Fe6BGe2 [#189], point defect Va_Ge⁰, calculated in a cell of 27 atoms; DFT (PBEsol); near-Fermi-level density of states (DOS, window half-width ≈ 0.4 eV): 0.735 states/eV per atom; spin polarisation near the Fermi level: -31.84 %; net magnetic moment of the simulation cell (spin only): 37.64 μ_B; max. atomic spin moment m_s: 2.378 μ_B
La4In2O [#139], point defect Va_O⁰, calculated in a cell of 35 atoms; HSE06 hybrid DFT; near-Fermi-level density of states (DOS, window half-width ≈ 0.4 eV): 0.568 states/eV per atom
Zr8N7 [#12], point defect Va_N⁰ (site 2 of 4), calculated in a cell of 30 atoms; r²SCAN+SOC; near-Fermi-level density of states (DOS, window half-width ≈ 0.4 eV): 0.346 states/eV per atom
Zr2Nb3Fe [#166]; mBEEF; near-Fermi-level density of states (DOS, window half-width ≈ 0.4 eV): 0.906 states/eV per atom
IrPdNi2Si2 [P4mm], Al substituting for Si (next to 1 Ir, 4 Ni and 4 Pd), 1 in 8; HISS; near-Fermi-level density of states (DOS, window half-width ≈ 0.4 eV): 0.282 states/eV per atom
Sc2Rh5B2Si [#127], point defect Al_B, 1-in-8 replacement; DFT-LDA; near-Fermi-level density of states (DOS, window half-width ≈ 0.4 eV): 0.290 states/eV per atom
1T-TiTe2 [P-3m1], Ge substituting for Ti, 11.1% Ge; DFT-LDA; near-Fermi-level density of states (DOS, window half-width ≈ 0.4 eV): 0.525 states/eV per atom
CaScCu2Ga2 [#164]; DFT-LDA; near-Fermi-level density of states (DOS, window half-width ≈ 0.4 eV): 0.519 states/eV per atom
Ag5CuSn2 [#42], point defect Zn_Ag (site 2 of 5), 1-in-20 replacement; DFT (PBEsol); near-Fermi-level density of states (DOS, window half-width ≈ 0.4 eV): 0.257 states/eV per atom
Ti3Ir2Sn3 [#189], point defect W_Ti, 1-in-9 replacement; r2SCAN meta-GGA (remark: doubtful: the average over energy may be far from the value at the Fermi level itself, and can even change the other way); near-Fermi-level density of states (DOS, window half-width ≈ 0.4 eV): 0.651 states/eV per atom
NbFe4Pd [#216], point defect Va_Fe⁰, calculated in a cell of 24 atoms; r²SCAN+rVV10; near-Fermi-level density of states (DOS, window half-width ≈ 0.4 eV): 0.731 states/eV per atom; spin polarisation near the Fermi level: -45.17 %; net magnetic moment of the simulation cell (spin only): 34.12 μ_B; max. atomic spin moment m_s: 2.770 μ_B
MgScZnIn [#216]; DFT (PBEsol); near-Fermi-level density of states (DOS, window half-width ≈ 0.4 eV): 0.413 states/eV per atom
Sn2Ge7C3 [#8], point defect Va_Ge⁰ (site 1 of 7), calculated in a cell of 48 atoms; BEEF-vdW; near-Fermi-level density of states (DOS, window half-width ≈ 0.4 eV): 0.170 states/eV per atom
V5Se2S2 [C2/m]; HSE06 hybrid DFT; near-Fermi-level density of states (DOS, window half-width ≈ 0.4 eV): 0.445 states/eV per atom
MgZnGa [P-6m2], In substituting for Zn, 1 in 12; r2SCAN meta-GGA; near-Fermi-level density of states (DOS, window half-width ≈ 0.4 eV): 0.263 states/eV per atom
Ba3ScZr2O9 [#164]; MS-B86bl; near-Fermi-level density of states (DOS, window half-width ≈ 0.4 eV): 0.595 states/eV per atom
Cu4O3 [#141], point defect N_O (site 1 of 2), 8.33% N substitution; OFR2; near-Fermi-level density of states (DOS, window half-width ≈ 0.4 eV): 0.337 states/eV per atom; spin polarisation near the Fermi level: -5.70 %; net magnetic moment of the simulation cell (spin only): 2.863 μ_B; max. atomic spin moment m_s: 0.442 μ_B
VFe2Zn3 [#123]; r2SCAN meta-GGA; near-Fermi-level density of states (DOS, window half-width ≈ 0.4 eV): 0.558 states/eV per atom; spin polarisation near the Fermi level: -22.82 %; max. atomic spin moment m_s: 2.781 μ_B
Hf3Zr3ZnBi2 [#157], point defect P_Bi, 1-in-12 replacement; HSE06 hybrid DFT; near-Fermi-level density of states (DOS, window half-width ≈ 0.4 eV): 0.433 states/eV per atom
Zr2Te [#12], point defect Va_Te⁰ (site 2 of 2), calculated in a cell of 36 atoms; DFT (PBEsol); near-Fermi-level density of states (DOS, window half-width ≈ 0.4 eV): 0.920 states/eV per atom
ZrNi2Si2 [#139], point defect Sn_Ni, 1-in-10 replacement; r2SCAN meta-GGA; near-Fermi-level density of states (DOS, window half-width ≈ 0.4 eV): 0.426 states/eV per atom
Ge2SiC [R3m], S substituting for C, 25% S; DFT-LDA; near-Fermi-level density of states (DOS, window half-width ≈ 0.4 eV): 0.194 states/eV per atom
TiMo3S5Se3 [Cm]; r²SCAN+D3(BJ)-ATM; near-Fermi-level density of states (DOS, window half-width ≈ 0.4 eV): 0.294 states/eV per atom
TiV2Cr [#123], point defect Cr_Ti⁰, calculated in a cell of 32 atoms; SOGGA11; near-Fermi-level density of states (DOS, window half-width ≈ 0.4 eV): 1.439 states/eV per atom